DFT results

1. defect complex V_O + 2 H near the heterointerface of an amorphous HfO2 film on amorphous SiO2, distance from interface 1 into the amorphous HfO2: 1.2 Å: HSE06 (remark: one site in one model; this method missed its lab check) A_iso(177Hf) of the atom with the highest spin population, q = +1 196.1 MHz